RhIrPt$_7$B (No. 160)
functional: r²SCAN
formation energy per atom: -0.08 eV/atom